In-Ga-Zn oxide (amorphous, 3:2:1 metal atomic ratio), O atom (bonded to 3 In and 1 Ga; 3.24 Å from the defect) at an O vacancy (charge +2; the missing O was bonded to 3 In; nearest metals In at 2.0 Å, In at 2.3 Å, In at 2.4 Å, Ga at 3.1 Å and Ga at 3.4 Å) by HSE06 on r²SCAN geometries (remark: such values missed their lab check; a learned potential made the glass) => nuclear quadrupole coupling constant C_Q of ¹⁷O 5.33 MHz
substitutional fluorine impurity (F_O) in amorphous In-Ga-Zn-O of composition In:Ga:Zn = 2:1:1, site-averaged value by r²SCAN + transition-state theory (remark: a learned potential made the glass; not checked against measurements; a lower hop is often missed; one hop doesn't show how mobile it is) => log10 of the F hopping rate in s⁻¹ over the lowest barrier, charge state +1, at 100 °C -10.6, log10 of the F hopping rate in s⁻¹ over the lowest barrier, charge state +1, at 250 °C -3.7, log10 of the F hopping rate in s⁻¹ over the lowest barrier, charge state +1, at 400 °C 0.1
subsurface interstitial P under the Al/Ru-terminated RuAl(110) surface, 1.3 P atoms/nm², most stable site 2.15 to 4.3 Å deep by r²SCAN+rVV10 on rescaled rev-vdW-DF2 geometries (remark: the same calculation in rev-vdW-DF2 missed its lab check on pure metals; the slab may have a lower magnetic state; a host atom moved far off its site; metastable, as a structure with a displaced host atom lies lower) => formation energy of absorbed P from gas-phase PH₃ with 3/2 H₂(g) as by-product (negative means exothermic) 1.70 eV, ΔE vs. P(ads) 3.86 eV
gaseous Ta(NtBu)(NH2)3, name: triamido(tert-butylimido)tantalum by G0W0@ωB97X-D3(BJ)//ωB97X-D3(BJ) (remark: not checked against measurements) => binding energy of occupied level 13, counted from the highest, with levels of like energy grouped 17.3 eV, binding energy of occupied level 14, counted from the highest, with levels of like energy grouped 22.0 eV, binding energy of occupied level 15, counted from the highest, with levels of like energy grouped 22.3 eV, binding energy of occupied level 16, counted from the highest, with levels of like energy grouped 25.6 eV, binding energy of occupied level 17, counted from the highest, with levels of like energy grouped 26.1 eV
quartz (silica) (P3₂21), substitutional Zr impurity at the Si site adjacent to a substitutional Zr impurity at the Si site, charge -1, spin 1/2, about C1 symmetry, nucleus: O with 2 Zr at 1.93 to 1.98 Å, 1.98 Å from the atom with the most spin by HSE06 (remark: a lower, rearranged state exists) => a_iso(¹⁷O) -0.61 MHz, anisotropic ¹⁷O hyperfine coupling constant b (A∥ = a + 2b) -9.84 MHz, Voronoi spin population of the atom 0.079 electrons, p-orbital spin population in the atom's PAW sphere 0.025 electrons
monoclinic zirconia, substitutional Al impurity at the Zr site adjacent to a substitutional Y impurity at the Zr site, charge -1, spin 1/2, about C1 symmetry, nucleus: Zr with 7 O at 2.05 to 2.28 Å, 6.76 Å from the atom with the most spin by HSE06 (remark: this charge is never the stable one; the isotropic part is numerically unsure by about 3 MHz; the isotropic part lacks core polarization) => ⁹¹Zr isotropic hyperfine coupling constant -1.16 MHz
HfO₂:(La,Mo) in the polar Pca2₁ phase, on 12.5% and 6.25% of cation sites respectively, at zero stress, single quasirandom Hf₂₆La₄Mo₂O₆₄ supercell without domain walls, tensor axes: 1 long axis, 3 along P (P = 0 in fluorite) by PBEsol (remark: not checked against measurements) => effective thin-film piezoelectric constant d33,f, clamped in plane, along c -5.09 pm/V
hexagonal La2O3 (P-3m1), Mn on La's site, charge -1, spin 5/2, about C3v symmetry, nucleus: La with 7 O at 2.35 to 2.81 Å, 5.52 Å from the atom with the most spin by PBEsol on HSE06 geometries (remark: hardly checked against measurements for such a metal; the isotropic part lacks core polarization) => ¹³⁹La Fermi contact hyperfine coupling 1.04 MHz, axial component T of the ¹³⁹La A-tensor (A∥ = a_iso + 2T) 0.24 MHz
wurtzite gallium nitride, substitutional Mn impurity at the Ga site adjacent to a substitutional Si impurity at the Ga site, ground-state configuration in each charge state by r²SCAN (remark: not checked against measurements) => lowest eigenvalue of the elastic dipole tensor in charge state +1, with the Fermi level at the VBM (positive for lattice expansion) -9.5 eV, intermediate principal value of the elastic dipole tensor (positive = expansive) for charge state +1, Fermi level at the VBM -2.7 eV, elastic dipole tensor, max. principal value (q = +1, EF at VBM, > 0 for expansion) -0.7 eV
cobalt (P6₃/mmc), fully relaxed (0001)[1-100] shear deformation by PBEsol => separation of the neighboring cobalt atoms pulled apart most when sheared to 0% strain 2.439 Å, separation of the neighboring cobalt atoms pulled apart most when sheared to 1.4% strain 2.457 Å, separation of the neighboring cobalt atoms pulled apart most when sheared to 3.5% strain 2.486 Å, separation of the neighboring cobalt atoms pulled apart most when sheared to 7% strain 2.552 Å, separation of the neighboring cobalt atoms pulled apart most when sheared to 8.8% strain 2.600 Å, separation of the neighboring cobalt atoms pulled apart most when sheared to 9.4% strain 2.620 Å
reaction Pt(MeCp)(CH3)3(g) + 18 N2O(g) → Pt(s) + 9 CO2(g) + 8 H2(g) + 18 N2(g) by CCSD(T) with measured sublimation enthalpies => ΔHr at 298 K -54.56 eV
Ge(100)-(2×1):H,OH with one of each on every dimer and all OH along the same edge of the row, Zr atom (in Cl3Zr; bonded to 3 Cl, and to 2 O of the surface) of the adsorbed product of the step O-H* + ZrCl4 → O-ZrCl3* + HCl, surface coverage 0.78 nm⁻² by r²SCAN on r²SCAN+rVV10 geometries (remark: the product may have lower forms) => Bader atomic charge q(Zr) in the electronic ground state 2.45 e